DFT results

According to GGA-PBE, TaSiC2 (P3m1) (+0.75% biaxial strain in the (0001) plane) has a strain along the (0001) plane normal of -0.443 %.

At the GGA-PBE level, ordered Sc$_{0.6}$Al$_{0.4}$N (R-3m, #166) (under biaxial strain of +0.8% in the (0001) plane) shows a strain along the (0001) plane normal of -0.291 %.

According to DFT-LDA, 4H-SiC (P63mc) (+1.5% biaxial strain in the (0001) plane) has a strain along the (0001) plane normal of -0.305 %.

According to GGA-PBEsol, ordered LiCl$_{0.5}$Br$_{0.5}$ (P3m1, #156) (under biaxial strain of -1% in the (0001) plane) has a strain along the (0001) plane normal of 1.060 %.

At the GGA-PBEsol level, ordered Cd$_{0.5}$Hg$_{0.5}$Te (P3m1, #156) (under biaxial strain of +2% in the (0001) plane) shows a strain along the (0001) plane normal of -1.516 %.

According to PBE+D3(BJ), Ti$_2$Pt$_3$Se$_{10}$ (P-3m1, #164) (under biaxial strain of -2.4% in the (0001) plane) has a strain along the (0001) plane normal of 3.261 %.

According to GGA-PBEsol, ordered AgTa$_{0.5}$Nb$_{0.5}$O$_3$ (R3, #146) (under biaxial strain of +2% in the (0001) plane) has a strain along the (0001) plane normal of -2.160 %.

According to PBE+D3(BJ), TaMoSe$_4$ (P-6m2, #187) (under biaxial strain of +3% in the (0001) plane) has a strain along the (0001) plane normal of -2.336 %.

At the GGA-PBEsol level, Hf$_3$Ru$_3$BiAs$_2$ (P3, #143) (under biaxial strain of +3% in the (0001) plane) shows a strain along the (0001) plane normal of -3.146 %.

According to rev-vdW-DF2, Ge$_2$Ga$_2$Te$_5$ (P-3m1, #164) (under biaxial strain of +0.8% in the (0001) plane) has a strain along the (0001) plane normal of -0.954 %.

At the GGA-PBEsol level, PdNiAgIn2 (P3m1) (+1.5% biaxial strain in the (0001) plane) shows a strain along the (0001) plane normal of -0.944 %.

At the GGA-PBEsol level, MnFe5 (P-3m1) (+1.5% biaxial strain in the (0001) plane) shows a strain along the (0001) plane normal of -0.873 %.

According to GGA-PBEsol, ZrN (P6$_3$/mmc, #194) (under biaxial strain of +1.6% in the (0001) plane) has a strain along the (0001) plane normal of -0.685 %.

According to GGA-PBEsol, CuPt-ordered In$_{0.5}$Ga$_{0.5}$As (R3m, #160) (under biaxial strain of -1.5% in the (0001) plane) has a strain along the (0001) plane normal of 0.870 %.

At the GGA-PBE level, quartz (SiO$_2$) (P3$_2$21, #154) (under biaxial strain of -2% in the (0001) plane) shows a strain along the (0001) plane normal of 0.386 %.

According to GGA-PBEsol, ordered Hf$_{0.75}$Ti$_{0.25}$N (R-3m, #166) (under biaxial strain of +1% in the (0001) plane) has a strain along the (0001) plane normal of -0.858 %.